- AgCu in Pmmn, #59: LDA electronic density of states near the Fermi level (within about 0.2 eV) 0.314 states/eV per atom, mean magnitude of the group velocity on the Fermi surface 10.21 10⁵ m/s, isotropic shear modulus μ (Hill approximation) 36.51 GPa, VRH Young's modulus 101.5 GPa, Poisson's ratio (Hill) 0.390, polycrystalline longitudinal sound velocity 4.420 km/s